Nb impurity at the Σ5 (310)[001] symmetric tilt grain boundary in face-centered cubic Cu, one solute atom per 0.81 nm²
functional: r2SCAN meta-GGA
remark: this method missed its lab check
minimum segregation energy over all sites, relative to a substitutional site in bulk Cu (negative if bound): -1.22 eV